First-principles data

formula; space group; system; measured; theory; result
CsAu3; P6/mmm; -; -; r²SCAN; formation energy from the elements -0.25 eV/atom
YCl3 (yttrium trichloride); C2/m, #12; -; formation enthalpy -1000 kJ/mol, or -2.591 eV/atom (monoclinic, 298 K); r²SCAN+rVV10; formation energy from the elements -2.68 eV/atom
Ti2Ta2O; C2/m, #12; -; -; r²SCAN; "D_calc 10.75 g/cm3; DOS at the Fermi level 0.785 per eV per atom"
NaSbTeO6; P312; temperature: 300; -; Boltzmann equation in PET-MAD, on a structure that the potential relaxed and DFT didn't; "relative coherence contribution to the lattice thermal conductivity at 300 K (BTE, machine-learned potential) 2 %; proportion of heat-carrying phonon scattering due to 4-phonon interactions at 300 K (Peierls-Boltzmann equation, machine-learning force field) 12 %; phonon mean free path at 50% cumulative lattice thermal conductivity at 300 K (BTE, machine-learning potential) 39.5 nm"
ZrO2 (zirconium(IV) oxide); P21/m, #11; -; -; DD-r²SCANH with spin-orbit coupling; DD-r²SCANH direct–fundamental gap difference Eg,dir − Eg 0.00 eV
Li2PbS2; P-3m1, #164; -; -; r²SCAN+rVV10; net magnetization 0.00 μB/atom
BaSrPt; Pnma, #62; -; -; r²SCAN, for the best-conducting or the mean polarisation; lowest plasmon energy ħω_p (highest-conductivity or averaged polarization) 6.74 eV
KNa2Bi3; P4/mmm, #123; -; -; r²SCAN+rVV10; "D_calc 6.70 g/cm3; energy above the lowest-energy combination of other phases 18 meV atom⁻¹; energy of cohesion 2.20 eV/atom; DOS at the Fermi level 0.32 per eV per atom"
Cs2PtTe2; Immm, #71; -; -; r²SCAN+rVV10; total (electronic + ionic) dielectric constant 8.9
SrPbAlNbO6; F-43m, #216; -; -; at 0 K, r²SCAN; "largest component of the clamped Pockels tensor 27.16 pm/V; constant-strain EO figure of merit n³r in the most favorable direction 321.0 pm/V; max. n³r^S/ε (ε parallel to the field) 3.70 pm/V"
Rb2ThO3; C2/m, #12; -; Rb2ThO3 (rhombohedral): density 6.2 g/cm³ (experimental density); r²SCAN; "D_calc 6.16 g/cm3; energy above the lowest-energy combination of other phases -72 meV atom⁻¹; energy of cohesion 5.41 eV/atom"
NiHfSe2; P3m1; -; -; r²SCAN+rVV10; "D_calc 8.61 g/cm3; energy above the lowest-energy combination of other phases 131 meV atom⁻¹; energy of cohesion 5.28 eV/atom"
Rb2HfI6; P21/c, #14; -; -; r²SCAN+rVV10; "average effective mass of the heavier carrier 1.80 m0; ratio of the larger to the smaller of the average electron and hole effective masses 1.07"
RaBaZnN2; C2/m, #12; -; -; HSE06; "assured p-type complexity factor at the HSE06 level 2; assured DOS mass md* for holes from HSE06 2.32 m0; minimum direct CB1–CB2 splitting near the CBM (HSE06, up to 5 eV) 0.4 eV; HSE06 mean effective mass m* of the heavier charge carrier 1.47 m0; e–h direction contrast at the HSE06 level 6"
SrAg2GeSe4; I222; -; -; r²SCAN+rVV10; mean atomic volume 25.1 Å^3/atom
PbGaI5; P4/n; -; -; r²SCAN; electron band mass 0.56 m0
β1-NiZn; -; -; -; PBEsol with the coupling to phonons; electronic specific heat coefficient γ 1.51 mJ/(mol K²)
CeZnAsN; P4/nmm; -; -; HSE06; calculated bandgap 0.78 eV
Ta4WTe2; I4/mmm, #139; -; -; r²SCAN+rVV10; formation energy from the elements -0.19 eV/atom
Li2(NH2)Br; Pmmn, #59; -; -; the Bethe-Salpeter equation (on r²SCAN's bands); "lowest singlet exciton binding energy from the Bethe–Salpeter equation 1.356 eV; energy of the first bright exciton relative to the lowest singlet exciton 0.000 meV; total oscillator strength of the first bright excitonic transition 1.59 per nm³; lowest bright exciton oscillator strength for optimally polarised light 4.8 per nm³; exciton singlet–triplet splitting 279.4 meV"
Na3SrAu; P4mm, #99; -; -; r²SCAN+rVV10; "D_calc 3.57 g/cm3; energy above the lowest-energy combination of other phases 70 meV atom⁻¹; energy of cohesion 2.07 eV/atom; DOS at the Fermi level 0.47 per eV per atom"
CrVO4 (chromium(III) vanadate); Cmmm, #65; -; -; r²SCAN+U; net magnetization 0.50 μB/atom
β-BaZn2As2; -; -; -; r²SCAN+rVV10; "D_calc 6.13 g/cm3; energy above the lowest-energy combination of other phases 27 meV atom⁻¹; energy of cohesion 3.16 eV/atom"
Hg3AlOF7; P3m1; -; -; G₀W₀@r²SCAN; "lowest direct QP gap from one-shot GW starting from r2SCAN 4.11 eV; difference between the direct and fundamental band gaps (G0W0 from r2SCAN) 0.25 eV"
KScSe2; R-3m; -; -; HSE06; calculated bandgap 2.29 eV
phenacite-type trigermanium tetranitride; -; -; Ge3N4 (hexagonal): density 5.25 g/cm³ (powder, 298 K); r²SCAN; "D_calc 5.27 g/cm3; energy above the lowest-energy combination of other phases -155 meV atom⁻¹; energy of cohesion 4.56 eV/atom"
Li6Rh7Al16; Fm-3m, #225; -; -; r²SCAN; net magnetization 0.00 μB/atom
BaOsO3; Pm-3m, #221; -; -; r²SCAN; "spectral width of the transparent region above the lowest plasmon frequency 1.57 eV; spectral bandwidth of optical hyperbolicity 0.00 eV; C* (CIE L*C*h) 20; perceptual lightness L* 31; color coordinate a* -6; b* component in CIE L*a*b* color space -19"
Sc2Ir3AuZn2; P4/mmm, #123; -; -; GGA-PBEsol; "D_calc 13.55 g/cm3; DOS at the Fermi level 0.24 per eV per atom"
ordered ScMg1.5Cd1.5; P-4m2, #115; -; -; r²SCAN; room-temperature resistivity 13.1 uOhm cm
LuAgS2; I41md; -; -; r²SCAN; electron band mass 0.29 m0
TlCaSbTe3; C2/m, #12; -; -; HSE06; calculated bandgap 0.95 eV